Computed values

perovskite CaTiO3 with 2 Ba for Ca and 2 Hf for Ti in 8 formula units, one quasi-random cell, stress-free, space group Cc by r2SCAN+rVV10 (remark: not checked against measurements) -> average length of the bonds to hafnium 2.061 Å, minimum Hf bond distance d_min 2.020 Å, effective CN of Hf atoms 6, maximum hafnium offset with respect to its site in the ideal structure 0.11 Å, maximum oxygen offset with respect to its site in the ideal structure 0.54 Å
8-formula-unit SrTiO3 perovskite supercell with 2 Ca substituted for Sr and 2 Hf for Ti, SG P1, 1 SQS cell, unstressed by r2SCAN+rVV10 (remark: not checked against measurements) -> average length of the bonds to hafnium 2.056 Å, minimum Hf bond distance d_min 2.014 Å, effective CN of Hf atoms 6, maximum hafnium offset with respect to its site in the ideal structure 0.05 Å, maximum oxygen offset with respect to its site in the ideal structure 0.55 Å